Simulation summary

Crystal  Space group  System  Functional  Work function [eV]
NZnZr$_3$(1 1 0) surface  Cmcm, orthorhombic  d$_{slab}$ = 9.5 Å  HSEsol  3.23